DFT results

1. monoclinic Na2BiSbSe4 [P2_1/c], (10-1) surface: r2SCAN surface energy γ 0.3 J/m²